DFT results

Compound	Space group	System	Functional	Remark	Result
BaCa3La2Nb2O12	Pm	-	DFT (PBEsol)	-	volume 14.5 Å³ per atom
Hf$_2$ZrIr$_9$	P4/mmm	Ta$_\text{Hf}$ center, 1 in 4	r2SCAN meta-GGA	doubtful	substitution energy 0.24 eV
Ge$_4$Si$_5$C$_3$	P3m1	neutral V$_\text{Si}$ center (site 2 of 5), 48-atom cell, from the pure elements	HSE06 hybrid DFT	doubtful: it includes the strain energy of another functional's geometry	defect formation energy 3.48 eV
FeIrPt6(100)	I4/mmm	3.9 Å thin film	PBEsol+SOC	-	surface energy 2.39 J/m²